First-principles data

| crystal | symmetry | system | functional | remark | result |
|---|---|---|---|---|---|
| diamond (carbon) | - | substitutional Mg atom (Mg(C)), spin magnetic moments of 3 and 2 μB in charge states +1 and 0, respectively | HISS | such values missed their lab check | vertical emission energy for recombination of a conduction band electron with the defect in charge state +1 4.21 eV; optical ionization energy (vertical) for electron detrapping from charge 0 4.62 eV; vertical PL energy, valence band hole captured by the defect at q = 0 1.40 eV; vertical photoionization energy for hole emission from charge state +1 1.80 eV |
| wurtzite gallium nitride | P63mc | missing Ga atom adjacent to a Si atom occupying a Ga lattice site (v(Ga)–Si(Ga)), spin magnetic moments of 1 and 0 μB in charge states -1 and -2, respectively | DD-r2SCAN | such values missed their lab check | vertical emission energy for recombination of a conduction band electron with the defect in charge state -1 0.84 eV; optical ionization energy (vertical) for electron detrapping from charge -2 2.13 eV; vertical PL energy, valence band hole captured by the defect at q = -2 1.56 eV; vertical photoionization energy for hole emission from charge state -1 2.85 eV |
| monoclinic gallium oxide | - | missing Ga atom adjacent to a Zr atom occupying a Ga lattice site (v(Ga)–Zr(Ga)), on a 4-coordinated Ga (⟨Ga–O⟩ = 1.84 Å) and a 6-coordinated Ga (⟨Ga–O⟩ = 2.00 Å), M = 1 μB (q = -1) and 0 μB (q = -2), metastable structure at q = -1, -2 | HISS | one charge is never the lowest (negative U); the host also self-traps holes; such values missed their lab check | vertical PL energy, valence band hole captured by the defect at q = -2 1.39 eV; vertical photoionization energy for hole emission from charge state -1 4.20 eV |
| beta-silicon nitride | P63/m | interstitial H adjacent to a missing N atom (H(i)–v(N)), at the N site with 3 Si neighbors (average distance 1.74 Å), spin moment 1 μB in the -1 charge state and 0 μB in the -2 charge state, with the -1 charge state in a metastable structure | HSE06 | one charge is never the lowest (negative U); such energies were too low in their lab check | vertical emission energy for recombination of a conduction band electron with the defect in charge state -1 1.41 eV; optical ionization energy (vertical) for electron detrapping from charge -2 3.42 eV; vertical PL energy, valence band hole captured by the defect at q = -2 2.34 eV; vertical photoionization energy for hole emission from charge state -1 4.35 eV |
| rutile titanium dioxide | P42/mnm | Pd atom occupying a Ti lattice site (Pd(Ti)), spin magnetic moments of 0 and 1 μB in charge states 0 and -1, respectively | DD-r2SCAN | depends on the cell's size; such values missed their lab check | vertical emission energy for recombination of a conduction band electron with the defect in charge state 0 0.71 eV; optical ionization energy (vertical) for electron detrapping from charge -1 2.57 eV |
| magnesium oxide (MgO) | Fm-3m | Re atom occupying a Mg lattice site (Re(Mg)), spin magnetic moments of 2 and 3 μB in charge states +3 and +2, respectively | r²SCAN | such energies were too low in their lab check | vertical emission energy for recombination of a conduction band electron with the defect in charge state +3 4.12 eV; vertical photoionization energy for hole emission from charge state +3 1.57 eV |
| α-alumina | R-3c | interstitial Mo (Mo(i)), spin magnetic moments of 3 and 2 μB in charge states +3 and +2, respectively | r²SCAN | the same atoms are lower as another defect; such energies were too low in their lab check | vertical emission energy for recombination of a conduction band electron with the defect in charge state +3 3.63 eV; optical ionization energy (vertical) for electron detrapping from charge +2 6.30 eV; vertical PL energy, valence band hole captured by the defect at q = +2 0.85 eV; vertical photoionization energy for hole emission from charge state +3 3.52 eV |
| diamond cubic silicon | - | substitutional Te atom adjacent to a substitutional S atom (Te(Si)–S(Si)), spin magnetic moments of 1 and 0 μB in charge states +1 and 0, respectively | HISS | depends on the cell's size; such values missed their lab check | vertical emission energy for recombination of a conduction band electron with the defect in charge state +1 0.06 eV; optical ionization energy (vertical) for electron detrapping from charge 0 0.08 eV; vertical PL energy, valence band hole captured by the defect at q = 0 1.34 eV; vertical photoionization energy for hole emission from charge state +1 1.36 eV |
| hexagonal La2O3 | P-3m1 | Ge on La's site, net spin 1 μB at charge 0 and 0 μB at charge -1, in a metastable form at charge 0 | HISS | one charge is never the lowest (negative U); such values missed their lab check | vertical emission energy for recombination of a conduction band electron with the defect in charge state 0 1.47 eV; optical ionization energy (vertical) for electron detrapping from charge -1 4.30 eV |
| bixbyite yttrium oxide | - | Zn atom occupying an Y lattice site (Zn(Y)), at the Y site with 6 O neighbors (average distance 2.28 Å), spin moment 3 μB in the +2 charge state and 2 μB in the +1 charge state, with the +2 charge state in a metastable structure | DD-r2SCAN | the same atoms are lower as another defect; such values missed their lab check | vertical emission energy for recombination of a conduction band electron with the defect in charge state +2 4.66 eV |
| monoclinic hafnium oxide | - | missing O atom adjacent to a C atom occupying an O lattice site (v(O)–C(O)), first O site 4-coordinate by Hf, mean 2.20 Å, second O site 3-coordinate by Hf, mean 2.08 Å, spin-only moments 1 μB (charge +1) and 0 μB (charge 0) | DD-r2SCAN | one charge is never the lowest (negative U); the host also self-traps holes; such values missed their lab check | vertical PL energy, valence band hole captured by the defect at q = 0 1.80 eV; vertical photoionization energy for hole emission from charge state +1 3.93 eV |
| α-quartz silica | - | interstitial H adjacent to a N atom occupying an O lattice site (H(i)–N(O)), spin magnetic moments of 1 and 0 μB in charge states +1 and 0, respectively | DD-r2SCAN | such values missed their lab check | vertical emission energy for recombination of a conduction band electron with the defect in charge state +1 6.08 eV; optical ionization energy (vertical) for electron detrapping from charge 0 9.08 eV; vertical PL energy, valence band hole captured by the defect at q = 0 1.50 eV; vertical photoionization energy for hole emission from charge state +1 4.50 eV |
| rutile germanium dioxide | - | missing Ge atom (v(Ge)), spin magnetic moments of 2 and 1 μB in charge states 0 and -1, respectively | DD-r2SCAN | the same atoms are lower as another defect; such values missed their lab check | vertical emission energy for recombination of a conduction band electron with the defect in charge state 0 1.24 eV; optical ionization energy (vertical) for electron detrapping from charge -1 3.88 eV; vertical PL energy, valence band hole captured by the defect at q = -1 1.12 eV; vertical photoionization energy for hole emission from charge state 0 3.76 eV |
| B4 zinc oxide | - | missing O atom adjacent to an In atom occupying a Zn lattice site (v(O)–In(Zn)), spin magnetic moments of 1 and 0 μB in charge states +2 and +1, respectively | HSE06 | one charge is never the lowest (negative U); the pair isn't bound at some charges; such energies were too low in their lab check | vertical emission energy for recombination of a conduction band electron with the defect in charge state +2 1.06 eV; vertical photoionization energy for hole emission from charge state +2 1.49 eV |
| zinc-blende InP | F-43m | Ge on P's site, net spin 1 μB at charge 0 and 0 μB at charge -1 | r²SCAN | such energies were too low in their lab check | vertical emission energy for recombination of a conduction band electron with the defect in charge state 0 0.78 eV; vertical photoionization energy for hole emission from charge state 0 0.25 eV |
| cubic zinc sulfide | - | Pb atom occupying a Zn lattice site (Pb(Zn)), spin magnetic moments of 1 and 0 μB in charge states +1 and 0, respectively | r²SCAN | such energies were too low in their lab check | vertical emission energy for recombination of a conduction band electron with the defect in charge state +1 1.62 eV; optical ionization energy (vertical) for electron detrapping from charge 0 2.37 eV; vertical PL energy, valence band hole captured by the defect at q = 0 0.34 eV; vertical photoionization energy for hole emission from charge state +1 1.09 eV |